DFT results

WC predicts that VMo2Co9 (P-3m1) has a N(E) within ~0.4 eV of EF of 0.963 states/eV per atom.
HSE predicts that TiZrCN (R3m) (cell parameters taken from HfZrCN) has a N(E) within ~0.2 eV of EF of 0.268 states/eV per atom and a mean Fermi velocity ⟨vF⟩ of 7.374 10⁵ m/s.
GGA-PBEsol predicts that BaHgF4 (P4/mmm) has a cell volume per atom of 16.6 Å^3/atom.
optB88-vdW predicts that Ta2Al3Pb (Fmmm) has a N(E) within ~0.2 eV of EF of 0.362 states/eV per atom.